Calculated properties

Mg₂SO (Cmmm) (shear strain of +3.6% between the [010] and [100] directions) was studied in GGA-PBEsol (remark: without LO-TO splitting), where its highest zone-center phonon equals 534 cm-1.

Within GGA-PBEsol, half-Heusler YNiBi (F-43m) (under 2 GPa pressure) (remark: without LO-TO splitting) is found to have a highest zone-center phonon of 193 cm-1.

Within r²SCAN, Mg3Ga (Pm-3m) (remark: without LO-TO splitting) is found to have a highest zone-center phonon of 286 cm-1.

Within GGA-PBEsol, calcium bismuth tantalum oxide (Ca₂BiTaO₆) (R-3) (remark: without LO-TO splitting) is found to have a highest zone-center phonon of 743 cm-1.

ordered ZrTiGe₀.₅Si₀.₅ (P4mm) (biaxial ε_∥ = -1%, (001) plane) was studied in GGA-PBEsol (remark: without LO-TO splitting), where its highest zone-center phonon equals 349 cm-1.

Within GGA-PBEsol, Ta₃W intermetallic (P4/mmm) (remark: without LO-TO splitting) is found to have a highest zone-center phonon of 189 cm-1.

PtNiCoAl₃ intermetallic (P4mm) was studied in GGA-PBEsol (remark: without LO-TO splitting), where its highest zone-center phonon equals 367 cm-1.

Within HSE, InLa2Zn3Al4 (P-4m2) (remark: without LO-TO splitting) is found to have a highest zone-center phonon of 334 cm-1.

CaCdAsH (P6₃mc) (fixed CaCdPH cell) was studied in PBEsol+D3(BJ)-ATM (remark: without LO-TO splitting), where its highest zone-center phonon equals 1424 cm-1.

Within GGA-PBEsol, Ga₂AlBN₄ (P-42m) (biaxial ε_∥ = +0.75%, (001) plane) (remark: without LO-TO splitting) is found to have a highest zone-center phonon of 745 cm-1.

Within PET-MAD-S 1.6 (machine-learned potential), H₄PbNCl₃ (R3) (remark: without LO-TO splitting) is found to have a highest zone-center phonon of 3347 cm-1.

CuZn2AlS4 (I-42m) was studied in PET-OMAD-S (machine-learned potential) (remark: without LO-TO splitting), where its highest zone-center phonon equals 426 cm-1.